{"compound": "ordered LaFeSi0.5Ge1.5", "space_group": "Cm, No. 8", "method": "DFT (PBEsol)", "enthalpy of formation [eV per atom]": -0.65}